Calculated properties

* free-standing slab model of the anatase (I41/amd) TiO2 (101) surface containing 4 cation layers, bare slab subjected to a biaxial strain of -2%: HSE06 on r2SCAN+rVV10 geometries (remark: not checked against measurements; these methods wrongly put other TiO2 phases below rutile) energy relative to the bulk rutile (P42/mnm) phase without strain 97.1 meV per cation, energy of the equally strained crystal that it was cut from relative to the bulk rutile (P42/mnm) phase without strain -68.2 meV per cation